Computed values

| formula | method | density of states within about 0.2 eV of the Fermi energy [states/eV per atom] | intraband plasma frequency ωp (isotropic average) [eV] | ωp (basal plane) [eV] | Drude ħω_p (c-axis component) [eV] | direction-averaged ρλ [10⁻¹⁶ Ω m²] | (ρλ)_ab [10⁻¹⁶ Ω m²] |
|---|---|---|---|---|---|---|---|
| hcp Hf | DFT (r2SCAN) | 0.670 | 4.284 | 4.214 | 4.421 | 14.05 | 15.17 |